Computed values

Mo2Si in I4/mcm, No. 140, neutral O_i, 24 atoms/cell by HSE06 => N(E) within ~0.4 eV of E_F 0.475 states/eV per atom
Ti3Ni4 in R-3, No. 148, Pt_Ti, 1/12 substitution by HISS => N(E) within ~0.4 eV of E_F 0.467 states/eV per atom
Hf2IrSi2 in Immm, No. 71, (100) surface plane, 7.5 Å thick film by r2SCAN => nearest-neighbor distance averaged over all atoms 2.537 Å, vertical distance between the film's topmost and bottommost nuclei 5.928 Å, minimum atomic pair distance r_min 2.341 Å
Co8PdPtNi4 in Pm by PBEsol => atomic volume 11.2 Å3/atom
ZrPd6Bi in P4/mmm, No. 123, neutral Zr_Pd (next to 8 Pd and 4 Zr), 32-atom supercell, referenced to the pure elements by HSE06 (remark: doubtful: it includes the strain energy of another functional's geometry) => energy of formation 1.29 eV
orthorhombic CaTiO3 in Pnma, No. 62, (001) surface plane, 8.0 Å thick film by rigid-ion Morse (force field) => surface energy γ 1.66 J/m^2
TiCu2Al in P63/mmc, No. 194, neutral Ti_Al, 32-atom supercell, referenced to the pure elements by PBEsol => energy of formation 1.60 eV
AgCu2Al in Pmmn by GAM => calculated E_g 0.00 eV
Bi2Te3SeCl8 in P1, No. 1 by r2SCAN+D3(BJ) => ΔH_f -0.80 eV atom⁻¹
Ti8Ta6Al in R-3 by r2SCAN+SOC (remark: doubtful: it includes the strain energy of another functional's geometry) => ΔH_f 0.00 eV atom⁻¹
Rb2TeBr2Cl2I2 in C2/m, No. 12 by AM05 (remark: doubtful) => average electron effective mass 0.58 m_e
TaTe2H in R3m, Bi substituting for Te (site 2 of 2), 1 in 32 by rVV10 (remark: doubtful: the moment doesn't fit the electron count, so bands are partly filled on this k-mesh) => total spin magnetic moment of the cell 0.507 μ_B, maximum atom-resolved spin moment 0.091 μ_B
ordered Ga0.125Al0.875Sb in P3m1, No. 156, Ti_Al (site 3 of 7), 1/21 substitution by BEEF-vdW (remark: doubtful: it includes the strain energy of another functional's geometry) => substitution energy E_sub 1.03 eV
SrScSn in P4/nmm, No. 129, (100) surface plane, 9.5 Å thick film by r2SCAN+SOC => CBM depth below vacuum 2.94 eV
Y2Pt2Ga3 in P-1, No. 2 by PET-MAD-S 1.6 (machine-learned potential) => atomic volume 19.0 Å3/atom
CaNiSb2 in P4/nmm, No. 129, neutral V_Sb (4-fold site), 32-atom supercell, referenced to the pure elements by r2SCAN => energy of formation 2.82 eV
InAl4PAs4 in Imm2, No. 44, Mg_Al (site 2 of 4), 1/20 substitution by AM05 => calculated largest spacing between adjacent energy levels near the Fermi level 1.404 eV, calculated electronic gap between occupied and empty levels 0.000 eV
Fe6PtPdNi2 in P4mm, (110) surface, 3.7 Å film by HSE06 => WF 4.48 eV
KBr3 in R-3m, No. 166, neutral V_Br (4-fold site), Br-rich limit, 32-atom supercell by HSE06 (remark: doubtful: it includes the strain energy of another functional's geometry) => energy of formation 1.14 eV
Zr3FeSi3 in C2/m, No. 12, Ni_Si (next to 3 Fe), 1/18 substitution by PBEsol => substitution energy E_sub 2.06 eV
NaPdTl2F6 in I4/mmm, (100) surface, 8.9 Å film by r2SCAN => WF 5.52 eV
Ta2VRu5 in Pbam, No. 55, (100) surface plane, 13.3 Å thick film by HSE06 (remark: doubtful: it includes the strain energy of another functional's geometry) => surface energy γ 3.27 J/m^2
Nb2VMo in Fm-3m, No. 225 by HSEsol => N(E) within ~0.4 eV of E_F 1.025 states/eV per atom
Co3Ru3Ge2Si in P-62m, No. 189 by optPBE-vdW (remark: doubtful: the cell and its end members may not have kept one structure) => enthalpy of mixing ΔH_mix from the P-62m end members Ru6Ge2Si and Co6Ge2Si 5.842 meV/atom